{"formula": "ordered Rb0.5Na0.5HO", "sg": "Pm", "case": "-2% axial strain in the [001] direction", "xc": "GGA-PBEsol", "longest Rb–neighbour distance in the first coordination sphere [Å]": 3.400, "mean lateral strain ε_lat [%]": 0.200}
{"formula": "CsRbSiBrI5", "sg": "Imm2", "case": "(001) in-plane biaxial strain of +1.6%", "xc": "r²SCAN", "longest Rb–neighbour distance in the first coordination sphere [Å]": 4.138, "out-of-plane strain normal to (001) [%]": -1.732}
{"formula": "Rb5Cl3Br2", "sg": "Immm", "case": "+1% biaxial strain in the (001) plane", "xc": "GGA-PBEsol", "longest Rb–neighbour distance in the first coordination sphere [Å]": 3.420, "out-of-plane strain normal to (001) [%]": -0.817}